penetration of atomic hydrogen into the silicon-terminated (111) surface of NiSi$_2$, the most weakly bound atom of an adsorbed layer of 9.8 H atoms/nm² (5 per cell), with the others left on the surface, from its most stable site on the surface to that up to 2.58 Å deep, no tunneling / RPBE + harmonic transition-state theory on rescaled rev-vdW-DF2 geometries and vibrations (remark: not checked against measurements) / log₁₀(k/s⁻¹) at 200 °C -1.2 / log₁₀(k/s⁻¹) at 300 °C 1.3 / log₁₀(k/s⁻¹) at 400 °C 3.1